Computed values

compound; symmetry; case; theory; remark; result
adsorbate-free Ir (111) facet; -; "C atom (in C2H6Ga; bonded to 3 H and Ga; one of 2 alike) of the adsorbed product of the step GaMe3 → GaMe2* + Me*, coverage 0.98 × 10¹⁴ cm⁻²"; RPBE ΔSCF on r2SCAN+rVV10 geometries; "not checked against measurements; the product may have lower forms"; ΔBE(C 1s) vs. C bonded to 3 H and Ga in GaMe3(g) (adsorbate-free surface work function added) -1.44 eV
adsorbate-free Ru (0001) facet; -; "C atom (in C2H5Ga; bonded to 2 H, C and Ga) of reacted GaEt3 (split into C2H5Ga (on Ru) and 2 × C2H5 (on Ru)), coverage 0.99 × 10¹⁴ cm⁻²"; RPBE ΔSCF on r2SCAN+rVV10 geometries; "not checked against measurements; other products may be lower"; core-level C 1s binding-energy shift (relative to C bonded to 2 H, C and Ga in gaseous GaEt3, after adding the adsorbate-free surface's work function) -0.71 eV
α-cristobalite SiO₂(101) slab with single (Q3) silanols at a coverage of 4.9 nm⁻²; -; "C atom (in C6H6N; bonded to H and 2 C; one of 5 alike) of the adsorbed product of the step OH* + aniline → NHPh* + H2O, coverage 0.61 × 10¹⁴ cm⁻²"; PBEsol ΔSCF on r2SCAN+rVV10 geometries; "not checked against measurements; the product may have lower forms"; core-level C 1s binding-energy shift (relative to C bonded to H and 2 C in gaseous aniline, 1.39 and 1.40 Å from its heavy neighbours) 0.00 eV
SiO₂/4H-SiC (polar faces, model 3); -; "C atom (bonded to 1 O at 1.48 Å and 3 Si at 1.89 to 1.91 Å; 0.8 Å into the 4H-SiC from the interface at the C face (000-1) of 4H-SiC) in a stack"; HSE06 ΔSCF; "atoms' shifts narrowly missed their lab check; one small model of the interface"; C 1s CLS vs. mean BE inside 4H-SiC 1.68 eV
bare α-Al2O3(0001); -; C atom (bonded to 3 H and C, and to Al of the surface) of intact adsorbed GaEt3, coverage 0.73 per nm²; PBEsol ΔSCF on r2SCAN+rVV10 geometries; "not checked against measurements; at best metastable, as a reacted form is lower"; BE(C 1s) − BE(C 1s of C bonded to 3 H and C in gaseous GaEt3) 0.42 eV
monoclinic HfO₂(001) hydroxylated to 7.6 bridged OH groups/nm²; -; "C atom (in C9H24HfN3; bonded to 3 H and C; one of 3 alike) of the adsorbed product of the step O-H* + Hf(NEtMe)4 → O-Hf(NEtMe)3* + HNEtMe, coverage 0.95 × 10¹⁴ cm⁻²"; HSE06 ΔSCF on r2SCAN+rVV10 geometries; "not checked against measurements; the product may have lower forms"; C 1s binding energy shift relative to C bonded to 3 H and one C in gas-phase Hf(NEtMe)4 -0.37 eV
amorphous InGaZnO₄ surface with OH at an areal density of 6.9 nm⁻²; -; C atom (bonded to O and 2 C) of intact adsorbed hexafluoroacetylacetone (enol), coverage 0.86 × 10¹⁴ cm⁻²; r2SCAN ΔSCF on r2SCAN+rVV10 geometries; "not checked against measurements; one small patch, and a learned potential made the glass; the surface is metastable, as it has a lower form; at best metastable, as a reacted form is lower; a bond of the surface opens"; "C 1s core-level shift vs. gas-phase hexafluoroacetylacetone (reference C bonded to O and 2 C, 1.31, 1.36 and 1.52 Å from its non-H neighbours) -2.73 eV; initial-state part of the C 1s shift (relative to C bonded to O and 2 C in gaseous Hhfac, 1.31, 1.36 and 1.52 Å from its heavy neighbours) -1.66 eV; final-state (screening) part of the C 1s shift (relative to C bonded to O and 2 C in gaseous Hhfac, 1.31, 1.36 and 1.52 Å from its heavy neighbours) -1.07 eV"
bare W(110); -; "C atom (bonded to 3 H and C; one of 2 alike) of intact adsorbed tricarbonyl(2,3-dimethylbutadiene)ruthenium, coverage 0.88 per nm²"; RPBE ΔSCF on r2SCAN+rVV10 geometries; "not checked against measurements; at best metastable, as a reacted form is lower; a charge-transfer final state, so the main line may lie higher"; core-level C 1s binding-energy shift (relative to C bonded to 3 H and C in gaseous Ru(dmbd)(CO)3, after adding the adsorbate-free surface's work function) -1.04 eV
β-Si₃N₄(0001) surface with 6.0 OH and 6.0 NH groups per nm²; -; "C atom (in C6H18HfN3; bonded to 3 H and N; one of 6 alike) of the adsorbed product of the step O-H* + Hf(NMe2)4 → O-Hf(NMe2)3* + HNMe2, coverage 0.67 × 10¹⁴ cm⁻²"; r2SCAN ΔSCF on r2SCAN+rVV10 geometries; "not checked against measurements; the surface is metastable, as it has a lower form; the product may have lower forms"; "C 1s XPS chemical shift vs. C bonded to 3 H and one N in gaseous tetrakis(dimethylamido)hafnium 0.06 eV; initial-state (IS) shift of the C 1s core-electron binding energy from that of C attached to 3 H and N in gaseous Hf[N(CH₃)₂]₄ 0.69 eV; part of the C 1s core-level shift arising from screening of the core hole, referenced to C bonded to 3 H and N in tetrakis(dimethylamino)hafnium vapor -0.63 eV"
bare, unpassivated (110) RuAl; -; "C atom (bonded to O and Co, and to 2 Ru and Al of the surface; one of 2 alike) of intact adsorbed CoCp(CO)2, coverage 1.00 × 10¹⁴ cm⁻²"; r2SCAN ΔSCF on r2SCAN+rVV10 geometries; not checked against measurements; "C 1s binding energy plus the adsorbate-free surface's work function, minus the 1s binding energy of C bonded to O and Co in gas-phase CoCp(CO)2 -2.73 eV; initial-state part of the C 1s shift (relative to C bonded to O and Co in gaseous CoCp(CO)2, after adding the adsorbate-free surface's work function) 0.52 eV; final-state (screening) part of the C 1s shift (relative to C bonded to O and Co in gaseous CoCp(CO)2, after adding the adsorbate-free surface's work function) -3.25 eV"
adsorbate-free Rh (111) facet; -; "C atom (bonded to F and 2 C, and to Rh of the surface; one of 2 alike) of intact adsorbed hexafluorobutadiene, coverage 1.01 × 10¹⁴ cm⁻²"; PBEsol ΔSCF on r2SCAN+rVV10 geometries; not checked against measurements; core-level C 1s binding-energy shift (relative to C bonded to 2 C and F in gaseous C4F6, after adding the adsorbate-free surface's work function) -3.32 eV
bare, unpassivated (100) TiN; -; "C atom (bonded to 2 H and 2 C; one of 2 alike) of intact adsorbed tricarbonyl(1,3-cyclohexadiene)ruthenium, coverage 0.86 × 10¹⁴ cm⁻²"; RPBE ΔSCF on r2SCAN+rVV10 geometries; "not checked against measurements; the hole is probably overscreened in this small cell; a charge-transfer final state, so the main line may lie higher"; core-level C 1s binding-energy shift (relative to C bonded to 2 H and 2 C in gaseous Ru(chd)(CO)3, after adding the adsorbate-free surface's work function) -2.26 eV
adsorbate-free Mo (110) facet; -; "C atom (in C2H6Al; bonded to 3 H and Al) of reacted AlMe2Cl (split into C2H6Al (on Mo) and Cl (on Mo)), coverage 0.89 × 10¹⁴ cm⁻²"; PBEsol ΔSCF on r2SCAN+rVV10 geometries; "not checked against measurements; other products may be lower"; C 1s binding energy shift relative to C bonded to 3 H and Al in gas-phase AlMe2Cl, with the work function of the adsorbate-free surface added -1.90 eV
monoclinic ZrO₂(1̄11) hydroxylated to 4.5 bridged OH groups/nm²; -; "C atom (in C3H5O2; bonded to 2 O and C) of reacted EtCOOH (split into C3H5O2 (on Zr) and H (on O)), coverage 0.75 × 10¹⁴ cm⁻²"; r2SCAN ΔSCF on r2SCAN+rVV10 geometries; "not checked against measurements; other products may be lower; less sure, as electrons probably drifted into a level that the hole pulls down"; "core-level C 1s binding-energy shift (relative to C bonded to 2 O and C in gaseous EtCOOH) -1.83 eV; final-state (screening) part of the C 1s shift (relative to C bonded to 2 O and C in gaseous EtCOOH) -1.71 eV"
diamond cubic Si; Fd3̄m, cubic; Sb–C defect pair (Sb_{Si}–Cᵢ), charge +1, atom: C with 3 Si at 1.73 to 1.81 Å, part of the defect; HSE06 ΔSCF on r2SCAN geometries; "such values missed their lab check; one k-point can split like atoms by about 0.3 eV"; ΔE_B(C 1s) relative to C_Si (q = 0) -2.25 eV